DFT results

Calculations on a sheet of InS (two layers, parallel, S over In) with PBE0@PBE yield an IP of 6.88 eV.
Calculations on a sheet of GeSb2S4 with MS2 (remark: doubtful) yield an IP of 5.10 eV.
Calculations on an ultrathin sheet of As1 Bi1 Se2 Te1 (180°-twisted bilayer, Te-on-Bi stacking) with PBE+D3(BJ) (remark: doubtful) yield an IP of 5.66 eV.
With HSE03, we obtain for an ultrathin sheet of As1 Sb1 Se2 Te1 (remark: doubtful) an IP of 5.67 eV.